Simulation summary

thermal ALD of NiSi2 on Si-terminated NiSi2(111) from Ni(iPr-dad)2, then SiH4, doses: 10 Pa for 2 s then 100 Pa for 10 s, with 5 s purges, iPr-dad: 1,4-diisopropyl-1,4-diazabutadiene | a mean-field microkinetic model on rev-vdW-DF2 (worse than guessing on published processes) (remark: this model missed its lab check; growth from the precursor alone may be false; the model has no sink for the precursor's carbon, so any that stays limits growth; no growth of NiSi2, with solid C favoured; that may be false, as this functional puts deposition too far uphill; not yet steady) | net Ni growth per cycle (300 °C): 0.036 atoms/nm² | net Si growth per cycle (300 °C): 0.072 atoms/nm²